Simulation summary

compound, space group, case, method, result
beta-PbO, -, +0.8% uniaxial strain along [001], r²SCAN+D3(BJ), strain-induced change in total energy 0.313 meV/atom; uniaxial tensile stress (negative in compression) 0.700 GPa
indium nitride InN, "P4₂/mnm, tetragonal", -1.5% biaxial strain in the (001) plane, DFT (PBEsol), strain-induced change in total energy 3.991 meV/atom; mean in-plane stress σ∥ (positive = tensile) -2.394 GPa